DFT results

crystal & symmetry & case & theory & remark & result \\
\hline
tetragonal La2Ni4ZnGa3 & #115 & -1.2% axial strain in the [110] direction & DFT (r2SCAN) & doubtful & E(ε) − E(0) -0.114 meV/atom \\
tetragonal Pd7In & #139 & -1.5% axial strain in the [001] direction & DFT (r2SCAN) & doubtful & E(ε) − E(0) 0.820 meV/atom \\
cubic Co & #213 & (110) in-plane biaxial strain of -3% & EAM (force field) & - & E(ε) − E(0) 16.84 meV/atom; ⟨σ∥⟩ (tension positive) -8.002 GPa \\
tetragonal LiNbPt2 & #123 & +2% equibiaxial strain in (001), other strain components zero & DFT (r2SCAN) & doubtful & E(ε) − E(0) 12.28 meV/atom \\
monoclinic In4AlGa5As8Bi2 & #5 & [010]–[100] shear strain: +2.25% & optPBE-vdW & - & E(ε) − E(0) 1.467 meV/atom; shearing stress (τ) 0.747 GPa \\
anatase TiO2 & #141 & (001) in-plane biaxial strain of -3% & GFN1-xTB (tight binding) & - & E(ε) − E(0) 12.71 meV/atom; ⟨σ∥⟩ (tension positive) -6.573 GPa \\
Co6SiSb & P4/mmm & -2.25% uniaxial strain along [001], other dimensions held & DFT-PBEsol & - & E(ε) − E(0) 6.105 meV/atom; tension-positive uniaxial stress -7.613 GPa \\
cubic CoNi7 & #225 & (001) in-plane biaxial strain of -1% & MEAM (force field) & - & E(ε) − E(0) 1.772 meV/atom; ⟨σ∥⟩ (tension positive) -2.640 GPa \\
tetragonal SrMg2Hg2 & #139 & (100) in-plane biaxial strain of +0.8% & MACE-MPA-0 (machine-learned potential) & - & E(ε) − E(0) 0.157 meV/atom; ⟨σ∥⟩ (tension positive) 0.111 GPa \\
cubic CsPbCl3 & - & +3% axial strain in the [110] direction & DFT (LDA) & - & E(ε) − E(0) 1.546 meV/atom; tension-positive uniaxial stress 0.511 GPa \\
monoclinic Fe3PtNi4 & #12 & -4.5% equibiaxial strain in (010), other strain components zero & PET-OMat-S (machine-learned potential) & - & E(ε) − E(0) 37.95 meV/atom; ⟨σ∥⟩ (tension positive) -15.48 GPa \\
monoclinic Sn2Sb2Te3S2 & #8 & (100) in-plane biaxial strain of -4.5% & DFT-PBEsol & - & E(ε) − E(0) 43.16 meV/atom; ⟨σ∥⟩ (tension positive) -5.244 GPa \\
orthorhombic Ba2Sr2Se3Te & #47 & (001) in-plane biaxial strain of -2% & SevenNet-0 (machine-learned potential) & - & E(ε) − E(0) 6.411 meV/atom; ⟨σ∥⟩ (tension positive) -1.449 GPa \\
GaP & R-3m & +4.5% shear strain between [11-20] and [1-100] & SevenNet-l3i5 (machine-learned potential) & - & E(ε) − E(0) 3.896 meV/atom; shearing stress (τ) 1.322 GPa \\
monoclinic HfO2 & #14 & (001) in-plane biaxial strain of -0.75% & DFT-PBEsol & - & E(ε) − E(0) 1.893 meV/atom; ⟨σ∥⟩ (tension positive) -3.356 GPa \\
C38-type MnAlGe & - & +1% strain along [100], no Poisson relaxation & hybrid DFT (HSE06) & doubtful & E(ε) − E(0) 0.676 meV/atom; tension-positive uniaxial stress 1.179 GPa \\
tetragonal LaCoGe & #129 & -2.25% equibiaxial strain in (001), other strain components zero & SevenNet-l3i5 (machine-learned potential) & - & E(ε) − E(0) 10.28 meV/atom; ⟨σ∥⟩ (tension positive) -3.675 GPa \\
FeB-type TiB & - & (010) in-plane biaxial strain of -1.2% & CHGNet 0.3.0 (machine-learned potential) & - & E(ε) − E(0) 2.152 meV/atom; ⟨σ∥⟩ (tension positive) -2.893 GPa \\
ilmenite-type CdSnO3 & - & +2% axial strain in the [11-20] direction & DFT-PBEsol & - & E(ε) − E(0) 2.708 meV/atom; tension-positive uniaxial stress 3.398 GPa \\
L12 PdCu3 & - & -1.5% axial strain in the [110] direction & PET-OMat-S (machine-learned potential) & - & E(ε) − E(0) 1.526 meV/atom; tension-positive uniaxial stress -2.611 GPa \\
CdIn2SiO6 & R3 & +1.5% uniaxial strain along [0001] & DFT (r2SCAN) & - & E(ε) − E(0) 1.582 meV/atom; tension-positive uniaxial stress 3.313 GPa \\
monoclinic Ag5Se2Cl & #12 & (001) in-plane biaxial strain of +0.8% & PET-OMat-S (machine-learned potential) & - & E(ε) − E(0) 0.549 meV/atom; ⟨σ∥⟩ (tension positive) 0.493 GPa \\
monoclinic Ga5P3As2 & #5 & -3% equibiaxial strain in (010), other strain components zero & CHGNet 0.3.0 (machine-learned potential) & - & E(ε) − E(0) 16.96 meV/atom; ⟨σ∥⟩ (tension positive) -4.709 GPa \\
hexagonal IrCu11 & #189 & (11-20) in-plane biaxial strain of -1.5% & PET-OMat-S (machine-learned potential) & - & E(ε) − E(0) 4.020 meV/atom; ⟨σ∥⟩ (tension positive) -3.608 GPa \\